Formula & Symmetry & System & Theory & Remark & Result \\
\hline
monoclinic HfO2 & P21/c & Se on O's site, on the O site with 3 Hf neighbours at a mean 2.08 Å, net spin 0 μB at charge +6 and 1 μB at charge +5, in a metastable form at charge +5 & HSE06 & it has rearranged away from the named sites; one charge is never the lowest (negative U); an unsure charge correction; such values missed their lab check & PL FWHM (0 K, electron capture, initial charge +6) 0.48 eV \\
Si & - & zinc at a substitutional site (Zn$_{Si}$), overall spin moment 2 μB when the defect charge is 0, 1 μB when it is -1 & r²SCAN & the spin is unsure; such values missed their lab check & PL FWHM (0 K, hole capture, initial charge -1) 0.06 eV \\
4H-SiC & P6$_{3}$mc & beryllium dopant on a silicon site (Be$_{Si}$), at a hexagonal (h) Si lattice site, total spin moment 1 μB in the -1 charge state and 0 μB in the -2 charge state & HISS & such values missed their lab check & PL FWHM (0 K, electron capture, initial charge -1) 0.55 eV; PL FWHM (0 K, hole capture, initial charge -2) 0.45 eV \\
beta-Si$_{3}$N$_{4}$ & - & silicon-on-nitrogen antisite (Si$_{N}$), N site surrounded by 3 Si atoms averaging 1.73 Å away, m$_{tot}$(q = 0) = 1 μB, m$_{tot}$(q = -1) = 0 μB, q = -1 not in its ground-state configuration & r²SCAN & one charge is never the lowest (negative U); such values missed their lab check & PL FWHM (0 K, hole capture, initial charge -1) 0.58 eV \\